First-principles data

Task: estimate the r2SCAN meta-GGA result for TaIr3In2 (P4/mmm).
Answer: interband ε2 at 3 eV 14 and interband ε2 at 5 eV 9.8

Q: What does r2SCAN meta-GGA give for Ga12 Ni1 Sc4 (Im-3m, No. 229)?
A: The interband ε2 at 0.5 eV is 117, the interband ε2 at 0.75 eV is 63, the interband ε2 at 1 eV is 65, the interband ε2 at 1.25 eV is 52, the interband ε2 at 1.5 eV is 32 and the interband ε2 at 2 eV is 27.

Task: estimate the r2SCAN meta-GGA result for In2 Pd1 Pt2 Zn1 Zr3 (Amm2, No. 38).
Answer: interband ε2 at 3 eV 15 and interband ε2 at 5 eV 11

Q: What does r2SCAN meta-GGA give for Au2 La5 Pd5 (C2/m, No. 12)?
A: The interband ε2 at 0.5 eV is 82, the interband ε2 at 0.75 eV is 45, the interband ε2 at 1 eV is 25, the interband ε2 at 1.25 eV is 20, the interband ε2 at 1.5 eV is 17 and the interband ε2 at 2 eV is 14.

Q: What does r2SCAN meta-GGA give for Ge6 La11 Ni4 (C2/m, No. 12)?
A: The interband ε2 at 3 eV is 13 and the interband ε2 at 5 eV is 8.0.

Task: estimate the r2SCAN meta-GGA result for Ir1 La1 Sn2 (Cmcm, No. 63).
Answer: interband ε2 at 3 eV 11 and interband ε2 at 5 eV 8.9

Q: What does r2SCAN meta-GGA give for scandium monogermanide (Cmcm, No. 63)?
A: The interband ε2 at 0.5 eV is 11, the interband ε2 at 0.75 eV is 21, the interband ε2 at 1 eV is 30, the interband ε2 at 1.25 eV is 17, the interband ε2 at 1.5 eV is 14 and the interband ε2 at 2 eV is 12.

Q: What does r2SCAN meta-GGA give for Cu1 Hf4 In1 (P4/mmm, No. 123)?
A: The interband ε2 at 3 eV is 15 and the interband ε2 at 5 eV is 9.9.

Task: estimate the r2SCAN meta-GGA result for ScHfAs2 (I41/amd).
Answer: interband ε2 at 0.5 eV 25, interband ε2 at 0.75 eV 9.1, interband ε2 at 1 eV 6.8, interband ε2 at 1.25 eV 6.4, interband ε2 at 1.5 eV 6.6 and interband ε2 at 2 eV 8.3

Q: What does r2SCAN meta-GGA give for Cu1 Hf4 Ni1 P2 (Pm, No. 6)?
A: The interband ε2 at 3 eV is 13 and the interband ε2 at 5 eV is 10.

Task: estimate the r2SCAN meta-GGA result for Mg7 Y1 (I4/mmm, No. 139).
Answer: interband ε2 at 3 eV 7.1 and interband ε2 at 5 eV 1.4

Task: estimate the r2SCAN+rVV10 result for Ba1 Hf4 Se8 (R-3m, No. 166).
Answer: interband ε2 at 3 eV 4.9 and interband ε2 at 5 eV 5.5

Task: estimate the r2SCAN+rVV10 result for Te2 Ti3 (I4/mmm, No. 139).
Answer: interband ε2 at 0.5 eV 21, interband ε2 at 0.75 eV 23, interband ε2 at 1 eV 15, interband ε2 at 1.25 eV 19, interband ε2 at 1.5 eV 13 and interband ε2 at 2 eV 17

Q: What does r2SCAN meta-GGA give for Cu1 Ir1 Sc2 (P4/mmm, No. 123)?
A: The interband ε2 at 3 eV is 10 and the interband ε2 at 5 eV is 13.

Q: What does r2SCAN meta-GGA give for Be1 Cu4 Hf1 (R3m, No. 160)?
A: The interband ε2 at 3 eV is 13 and the interband ε2 at 5 eV is 7.8.

Q: What does r2SCAN meta-GGA give for SrCa2Zn2Ga2 (R-3m)?
A: The interband ε2 at 0.5 eV is 23, the interband ε2 at 0.75 eV is 19, the interband ε2 at 1 eV is 13, the interband ε2 at 1.25 eV is 19, the interband ε2 at 1.5 eV is 26 and the interband ε2 at 2 eV is 23.

Q: What does r2SCAN meta-GGA give for Mn1 Ru3 (P63/mmc, No. 194)?
A: The interband ε2 at 0.5 eV is 72, the interband ε2 at 0.75 eV is 55, the interband ε2 at 1 eV is 52, the interband ε2 at 1.25 eV is 49, the interband ε2 at 1.5 eV is 52 and the interband ε2 at 2 eV is 50.

Q: What does r2SCAN meta-GGA give for Ni2PtCu2Zn2 (C2/m)?
A: The interband ε2 at 3 eV is 10 and the interband ε2 at 5 eV is 6.8.

Task: estimate the r2SCAN meta-GGA result for Hf1 Nb1 Ti1 Zr1 (P4mm, No. 99).
Answer: interband ε2 at 0.5 eV 69, interband ε2 at 0.75 eV 60, interband ε2 at 1 eV 55, interband ε2 at 1.25 eV 38, interband ε2 at 1.5 eV 29 and interband ε2 at 2 eV 24

Q: What does r2SCAN meta-GGA give for Ga1 Zr1 (I41/amd, No. 141)?
A: The interband ε2 at 3 eV is 11 and the interband ε2 at 5 eV is 10.

Q: What does r2SCAN meta-GGA give for Pd2 Rh1 Te4 (C2/m, No. 12)?
A: The interband ε2 at 3 eV is 9.4 and the interband ε2 at 5 eV is 5.9.

Task: estimate the r2SCAN meta-GGA result for C1 O1 Ti3 (C2/c, No. 15).
Answer: interband ε2 at 0.5 eV 72, interband ε2 at 0.75 eV 53, interband ε2 at 1 eV 39, interband ε2 at 1.25 eV 28, interband ε2 at 1.5 eV 26 and interband ε2 at 2 eV 21

Q: What does r2SCAN meta-GGA give for Mg3 Pd1 Sn1 (Pmma, No. 51)?
A: The interband ε2 at 0.5 eV is 56, the interband ε2 at 0.75 eV is 43, the interband ε2 at 1 eV is 31, the interband ε2 at 1.25 eV is 33, the interband ε2 at 1.5 eV is 27 and the interband ε2 at 2 eV is 26.

Task: estimate the r2SCAN meta-GGA result for Hf2 S4 Sr1 (Cmcm, No. 63).
Answer: interband ε2 at 0.5 eV 28, interband ε2 at 0.75 eV 16, interband ε2 at 1 eV 6.0, interband ε2 at 1.25 eV 4.5, interband ε2 at 1.5 eV 3.4 and interband ε2 at 2 eV 3.9